Calculated properties

Compound & System & Functional & Remark & Result \\
\hline
Ru(0001)-(2×2) with 0.25 ML of O in hcp sites & surface Ru atom (bonded to 9 Ru, and to 2 C of the adsorbate; 1.1 Å below the adsorbate-free surface's top heavy atom; one of 2 alike) beside reacted PhSH (split into C6H5S (on O and Ru) and H (on Ru)), surface coverage 0.99 nm⁻² & RPBE ΔSCF on r2SCAN+rVV10 geometries & its lab check passed, but had no case like this; other products may be lower & core-level Ru 3d5/2 binding energy (from the Fermi level, calibrated to one measured line) 279.65 eV; core-level Ru 3d5/2 binding-energy shift (relative to the substrate's own line) -0.35 eV \\
pristine RuAl(110) & surface Ru atom (bonded to 6 Al and 4 Ru, and to C and Al of the adsorbate; 0.2 Å above the adsorbate-free surface's top heavy atom) beside intact adsorbed AlEt3, surface coverage 1.00 nm⁻² & RPBE ΔSCF on r2SCAN+rVV10 geometries & its lab check passed, but had no case like this; its calibration, in a metal, may not carry over & core-level Ru 3d5/2 binding energy (from the Fermi level, calibrated to one measured line) 278.95 eV \\